Computed values

* Rb₂UPuSe₆ [Fm-3m, No. 225]: r2SCAN+rVV10 minimum U–Se interatomic distance 2.66 angstrom, minimum Pu–Se interatomic distance 2.77 angstrom, minimum Rb–Se interatomic distance 3.84 angstrom
* Sc₂ReSi₂ [P4/mbm, No. 127]: r2SCAN shortest Si–Si bond length 2.39 angstrom, minimum Re–Si interatomic distance 2.56 angstrom, minimum Sc–Si interatomic distance 2.64 angstrom
* Rh₅AuIn₄ [P4/mmm, No. 123]: r2SCAN minimum Rh–In interatomic distance 2.70 angstrom, minimum Rh–Au interatomic distance 2.79 angstrom
* Ni₂Rh₅Pt [I4/mmm, No. 139]: r2SCAN minimum Ni–Pt interatomic distance 2.66 angstrom, minimum Ni–Rh interatomic distance 2.66 angstrom, shortest Rh–Rh bond length 2.66 angstrom
* Sr2AgAuAs2 [P-6m2]: r2SCAN+rVV10 minimum Ag–As interatomic distance 2.59 angstrom, minimum Au–As interatomic distance 2.59 angstrom, minimum Sr–Au interatomic distance 3.33 angstrom
* Cs₂NbI₄F₂ [I4/mmm, No. 139]: r2SCAN+rVV10 minimum Nb–F interatomic distance 1.89 angstrom, minimum Nb–I interatomic distance 2.86 angstrom, minimum Cs–I interatomic distance 3.88 angstrom
* Y3AuS [Pnma]: r2SCAN+rVV10 minimum Y–S interatomic distance 2.72 angstrom, minimum Y–Au interatomic distance 2.92 angstrom
* ordered Rb₁.₅K₀.₅NpSe₃ [C2/m, No. 12]: r2SCAN+rVV10 minimum Np–Se interatomic distance 2.68 angstrom, minimum K–Se interatomic distance 3.20 angstrom, minimum Rb–Se interatomic distance 3.29 angstrom